[DFT (PBE)] CdO14P4V2 (space group P-1): maximum atom-resolved spin moment = 1.878 μ_B
[PBE+U] CsFeO8Se2 (space group P321): maximum atom-resolved spin moment = 4.330 μ_B
[PBE+U] ReO3-type F3Fe (space group Pm-3m), +1.6% biaxial strain in the (001) plane, other dimensions held: maximum atom-resolved spin moment = 4.480 μ_B, total energy per atom referenced to zero strain = 4.757 meV atom⁻¹, avg. in-plane stress (+ = tension) = 3.958 GPa [experimental value: unstrained F3Fe (pyrochlore, Fd-3m): ordered moment = 3.32 μB (for Fe, neutron diffraction)]
[HSEsol] Cl2CoH4O2 (space group Immm): maximum atom-resolved spin moment = 2.708 μ_B [experimental value: Cl2CoH4O2 (C2/m): ordered moment = 3.3 μB (for Co)]
[PBE+U] Eu3Co3Sb4 (space group I-43d): maximum atom-resolved spin moment = 6.700 μ_B
[DFT (PBE)] Fe2NaO3 (space group P-3m1), +1.5% uniaxial strain along [1-100] (remark: not the ground state): maximum atom-resolved spin moment = 3.639 μ_B, total energy per atom referenced to zero strain = 1.254 meV atom⁻¹, longitudinal stress in uniaxial tension (+) or compression (−) = 2.463 GPa
[DFT (PBEsol)] Sb2RuFeO6 (space group C2/m), at 20 GPa (remark: doubtful): maximum atom-resolved spin moment = 1.796 μ_B
[r2SCAN meta-GGA] F6IrK2 (space group P-3m1): maximum atom-resolved spin moment = 0.520 μ_B, D(E) averaged from about 0.2 eV below to about 0.2 eV above EF = 0.788 states/eV per atom, spin polarization P close to the Fermi level = -99.91 %